r2SCAN meta-GGA run on ordered Cs0.75K0.25HO (#1) finished: bulk modulus = 21 GPa
MACE-MPA-0 (machine-learned potential) run on InOs2Ta (#225) finished: bulk modulus = 268 GPa
DFT (PBEsol) run on Al4NP2Sb (#115) finished: bulk modulus = 89 GPa
PET-MAD-S 1.6+D3(BJ) (machine-learned potential) run on Cs3SbS3 (#160) finished: bulk modulus = 15 GPa